When Mg2ThS4 (space group Cmmm) is calculated with SevenNet-l3i5 (machine-learned potential) (remark: without LO-TO splitting), the top zone-centre optical mode is 296 cm⁻¹.
When Au3Pd2In (space group P-6m2) is calculated with r2SCAN meta-GGA (remark: without LO-TO splitting), the top zone-centre optical mode is 211 cm⁻¹.
We ran HSE06 hybrid DFT on orthorhombic LuAP (LuAlO3) (space group Imma) (remark: without LO-TO splitting) and found that its top zone-centre optical mode is 777 cm⁻¹.
When In2N (space group R-3m) is calculated with PET-MAD-S 1.6 (machine-learned potential) (remark: without LO-TO splitting), the top zone-centre optical mode is 271 cm⁻¹.
When orthorhombic ordered Ga0.5Al0.5BP2 (space group Amm2) (-3% equibiaxial strain in (001)) is calculated with vdW-DF2 (remark: without LO-TO splitting), the top zone-centre optical mode is 656 cm⁻¹.
We ran DFT (PBEsol) on LaRhSi (space group P4/nmm) (remark: without LO-TO splitting) and found that its top zone-centre optical mode is 331 cm⁻¹.
We ran r2SCAN meta-GGA on rhombohedral ordered In0.25Ga0.75P0.75As0.25 (space group R3m) (remark: without LO-TO splitting) and found that its top zone-centre optical mode is 371 cm⁻¹.
When L12 AuNi3 is calculated with DFT-LDA (remark: without LO-TO splitting), the top zone-centre optical mode is 268 cm⁻¹.
We ran PET-OMat-S (machine-learned potential) on tetragonal BaMg2AgIn (space group I4mm) (remark: without LO-TO splitting) and found that its top zone-centre optical mode is 197 cm⁻¹.
When monoclinic Ta2Nb7 (space group C2/m) (+2% biaxial (100) strain at constant perpendicular cell length) is calculated with r2SCAN meta-GGA (remark: without LO-TO splitting), the top zone-centre optical mode is 178 cm⁻¹.
When Cs4ZnP2 (space group R-3m) is calculated with DFT (PBEsol) (remark: without LO-TO splitting), the top zone-centre optical mode is 409 cm⁻¹.
When Cu3Sn2Pb (space group R32) (on the lattice of Ir3Sn2Pb) is calculated with PET-OMat-S (machine-learned potential) (remark: without LO-TO splitting), the top zone-centre optical mode is 166 cm⁻¹.